With r²SCAN, we obtain for YZrSb [I4/mmm] a ΔEf of -0.94 eV per atom.

With r²SCAN+rVV10, we obtain for KNaSe [Pnma] a compression modulus of 25 GPa.

Calculations on a (111)-oriented Hf3SiO8 surface [P-43m] with r²SCAN+rVV10 yield a specific surface energy of 1.73 J/m2.

With r²SCAN, we obtain for K2NaTlO3 [P2_1/c] a G of 18 GPa and a Young's modulus of 47 GPa.

Calculations on TcRu3 [P63/mmc] with r²SCAN yield a r2SCAN pairing gap variation over the Fermi surface, with spin-orbit correction if any of 49 %, a r2SCAN London penetration depth λL in the clean limit, including any SOC correction of 38 nm, a r2SCAN superconducting coherence length in the clean limit, including any spin-orbit correction of 219 nm, a r2SCAN λ⟨ω²⟩ with spin-orbit correction where applied of 308 meV², an Allen-Dynes logarithmic average frequency ωln (r2SCAN, any SOC correction included) of 23.5 meV and a clean-limit depairing current density of 32 MA/cm².

Calculations on V2Mn3Al [P-3m1] with r²SCAN yield a cell volume per atom of 13.6 Å³/atom.

With r²SCAN, we obtain for Co2Ni4Cu [R-3m] a ΔEf of 0.02 eV per atom.

Calculations on the (010) surface of Hg3Bi4Sb2 [P-1] with r²SCAN+rVV10 (remark: perhaps lowered by a distortion) yield a specific surface energy of 0.40 J/m2.

Calculations on YMgGa [P-62m] with r²SCAN yield a ΔEf of -0.59 eV per atom.

Calculations on Co2ZnSi [P4/mmm] with GGA-PBEsol yield a cell volume per atom of 10.8 Å³/atom.

With r²SCAN+U, we obtain for YCu2O4 [C2/c] a compression modulus of 173 GPa.

With Meep, on r²SCAN with the gap of HSE06, we obtain for La6Al11NbO28 [C2] an extinction ratio of the wire-grid polariser at a wavelength of 193 nm of 6.3 dB and a wire-grid transmittance T at λ = 193 nm of 67 %.

With r²SCAN, we obtain for a (001)-oriented BaZr2O5 surface [Pnma] a specific surface energy of 0.92 J/m2.

Calculations on Cd2GeSiP4 [I-4] with Boltzmann equation in r²SCAN yield a Wigner coherence term as a fraction of the total lattice thermal conductivity at 300 K (r2SCAN, Boltzmann transport) of 0.00 %, an anisotropy factor κ_lat(max)/κ_lat(min) at T = 300 K from the BTE with the r2SCAN meta-GGA of 1.08, a smallest principal value of the lattice thermal conductivity tensor at 300 K from the Boltzmann transport equation with r²SCAN of 12.36 W/mK, a mean phonon Γ/ω at 300 K (r2SCAN BTE) of 0.90 % and an orientationally averaged κ_lat at 300 K from r2SCAN of 13.0 W/mK.

Calculations on a (211)-oriented Ta8Os surface [I4/mmm] with r²SCAN+rVV10 yield a vacuum work function of 4.23 eV.

With r²SCAN+DMFT at 600 K with a fixed double counting, we obtain for Fe6Ga2Al [C2/m] a sensitivity of the electrical resistivity to a factor-of-ten decrease in the assumed scattering rate of 3 % and a κe (DMFT, 600 K) of 10.1 W/mK.

Calculations on PbAuO2 [P-1] with r²SCAN yield a κL along a at 300 K (BTE, r2SCAN) of 2.07 W/mK, a component of the lattice thermal conductivity tensor along b at 300 K (DFT-r2SCAN, BTE) of 2.67 W/mK, a lattice thermal conductivity along [001] at 300 K obtained by solving the BTE with r2SCAN force constants of 3.48 W/mK, a thermal-conductivity-weighted median phonon mean free path at 300 K from r2SCAN BTE calculations of 12.0 nm, an isotope-pure κph at T = 300 K, averaged over directions (BTE, r2SCAN) of 2.72 W/mK and a Γ_4ph/Γ_total of heat-carrying phonons at 300 K (r2SCAN, BTE) of 11.7 %.

Calculations on Ca3Ga3Al [Imm2] with r²SCAN yield a total magnetic moment per atom of 0.00 μ_B/atom.

With HSE06, we obtain for Sr2CaTi3O9 [P4/mmm] a total magnetic moment per atom of 0.00 μ_B/atom.

Calculations on Ga3Te4 [P-43m] with r²SCAN+rVV10, from the optical spectrum yield an intraband plasma energy ħω_p of 3.54 eV.

Calculations on SrCaFeO3Cl [P4/nmm] with r²SCAN yield a total magnetic moment per atom of 0.00 μ_B/atom.

Calculations on Mn2CoB2 [Cmmm] with r²SCAN, with independent particles yield a thin-film extinction coefficient (k) at λ = 365 nm of 2.81 and a Re(ñ) of the film at 365 nm of 2.62.

Calculations on 2H-tantalum(IV) sulfide with optB86b-vdW yield a theoretical VBM–CBM gap of 0.00 eV.

With r²SCAN+rVV10, we obtain for a (310)-oriented indium monotelluride surface [Pm-3m] (remark: perhaps lowered by a distortion) a specific surface energy of 0.24 J/m2.